Task: estimate the HSE06 hybrid DFT result for hexagonal Hf4AsC2S (space group P-6m2).
Answer: density of states within about 0.2 eV of the Fermi energy 0.277 states/eV per atom

Q: What does HSE06 hybrid DFT give for monoclinic Li2PbGeSe3S (space group Cm)?
A: The atomic volume is 23.6 Å³/atom.